Computed values

1. thermal ALD of HfSi on Si-terminated HfSi(210) (axes b < c < a) from Hf(N(CH3)2)3Cp, then Si2H6, doses: 10 Pa for 2 s then 100 Pa for 10 s, with 5 s purges: a mean-field microkinetic model on RPBE//rev-vdW-DF2 (worse than guessing on published processes) (remark: this model missed its lab check; the model has no sink for the precursor's carbon, so any that stays limits growth; no growth of HfSi; that may be false, as this functional puts deposition too far uphill) net number of Hf atoms deposited per unit area per cycle at 100 °C 0.00 atoms/nm², net number of Si atoms deposited per unit area per cycle at 100 °C 0.00 atoms/nm², net number of Hf atoms deposited per unit area per cycle at 200 °C 0.00 atoms/nm², net number of Si atoms deposited per unit area per cycle at 200 °C 0.00 atoms/nm², net number of Hf atoms deposited per unit area per cycle at 300 °C 0.00 atoms/nm², net number of Si atoms deposited per unit area per cycle at 300 °C 0.00 atoms/nm²